DFT results

Compound  Symmetry  Case  Functional  Phosphorus–oxygen bond distance in the defect center [angstrom]
HfSiO<sub>4</sub> (hafnium silicate)  I4<sub>1</sub>/amd  phosphorus–vacancy defect pair (PSi–VO), q = -3, point group C1  RPBE at r2SCAN's lattice  1.708